Calculations on a (112̄0)-oriented VNbC₂ surface (space group P6̄m2) (5.9 Å thick film) with r2SCAN meta-GGA yield a DOS near EF (about ±0.2 eV) of 0.466 states/eV per atom, a spin polarization P close to the Fermi level of 21.22 % and a largest atomic spin magnetic moment of 0.716 μB.

With DFT (PBEsol), we obtain for a (100)-oriented In₅P₃Bi₂ surface (space group I4̄m2) (6.6 Å thick film) a DOS near EF (about ±0.2 eV) of 0.171 states/eV per atom.